DFT results

formula, symmetry, system, functional, remark, ΔE_sub [eV]
PdCuAl2, P4/mmm, "Pt substituting for Cu, 1 in 8", r²SCAN+rVV10, doubtful, -1.67
Zn7S3Se4, "R3m, no. 160", "substitutional P on the Se site (P_Se) (site 2 of 4), 1 in 12", MACE-MPA-0 (machine-learned potential), -, 1.28
ordered Sn0.5Si2Ge1.5C, "Cm, no. 8", "substitutional Al on the Si site (Al_Si) (next to 2 C), 1 in 12", HSE06 hybrid DFT, doubtful: it includes the strain energy of another functional's geometry, -1.07
TaCoNiSi3, "R3m, no. 160", "substitutional Au on the Co site (Au_Co), 1 in 4", optB88-vdW, doubtful: it includes the strain energy of another functional's geometry, 2.86
RbKCuAs, "P2_1/m, no. 11", "substitutional Cs on the Rb site (Cs_Rb), 1 in 8", r2SCAN meta-GGA, -, 0.02
Mg2Rh, "P-62m, no. 189", "substitutional In on the Mg site (In_Mg) (12-fold site), 1 in 18", BEEF-vdW, doubtful: it includes the strain energy of another functional's geometry, 0.08
Ba3V2O8, "R-3m, no. 166", "substitutional Rh on the vanadium site (Rh_V), 1 in 4", r²SCAN+rVV10, doubtful: it includes the strain energy of another functional's geometry, 9.12
L12 TaRh3, -, "substitutional Sb on the Rh site (Sb_Rh), 1 in 24", HSE06 hybrid DFT, doubtful: it includes the strain energy of another functional's geometry, 0.42
IrGe4, "P3_121, no. 152", "substitutional Ca on the Ir site (Ca_Ir), 1 in 6", PET-OMat-S (machine-learned potential), -, 1.89
SrNbNO2, "P4mm, no. 99", "substitutional Y on the Sr site (Y_Sr), 1 in 8", HSE06 hybrid DFT, doubtful: it includes the strain energy of another functional's geometry, -0.14
Ta2V2C3, "P-1, no. 2", "substitutional Hf on the Ta site (Hf_Ta), 1 in 10", vdW-DF3-opt1, doubtful: it includes the strain energy of another functional's geometry, -0.55
CoPtO4, "I4_1md, no. 109", "substitutional Al on the Co site (Al_Co), 1 in 4", HSE06 hybrid DFT, -, -4.73
Zn2SiO4, R-3, "Ga substituting for Zn (site 2 of 2), 1 in 12", HSE06 hybrid DFT, doubtful: it includes the strain energy of another functional's geometry, 1.61
PbSnO3, "R-3, no. 148", "substitutional Sb on the Sn site (Sb_Sn), 1 in 8", r²SCAN+rVV10, doubtful, 2.24
ordered Hf0.2Zr0.8C, "C2/m, no. 12", "substitutional Ta on the Zr site (Ta_Zr) (site 1 of 2), 1 in 12", DFT (PBEsol), -, 0.15
Mg2BiPO6, "Cmcm, no. 63", "substitutional Se on the O site (Se_O) (4-fold site), 1 in 24", r²SCAN+rVV10, -, 4.85
Cr3Si-type V3Ni, -, "substitutional In on the Ni site (In_Ni), 1 in 8", r2SCAN meta-GGA, -, 1.66
ZnIr2Se4, I41/amd, "S substituting for Se, 1 in 16", DFT-LDA, -, -0.69
Nb5Se4, "I4/m, no. 87", "substitutional Ag on the Nb site (Ag_Nb) (7-fold site), 1 in 15", r2SCAN meta-GGA, -, 1.47
AlB3P3As, "Pm, no. 6", "substitutional Se on the As site (Se_As), 1 in 8", SCAN+rVV10, doubtful: it includes the strain energy of another functional's geometry, 1.21
AuCuIn2Te4, I-4, "Pt substituting for Au, 1 in 5", BEEF-vdW, doubtful: it includes the strain energy of another functional's geometry, 0.45
MgBi2O6, P42/mnm, "Ni substituting for Bi, 1 in 8", DFT (PBEsol), doubtful: the cell isn't fully relaxed, 3.18
Sn3Ge4Si5, Pm, "P substituting for Ge (next to 2 Ge and 2 Si), 1 in 8", PET-OMat-S (machine-learned potential), -, 0.38
Zr3Te, "P4/mmm, no. 123", "substitutional Se on the Te site (Se_Te), 1 in 8", HSE06 hybrid DFT, -, -0.10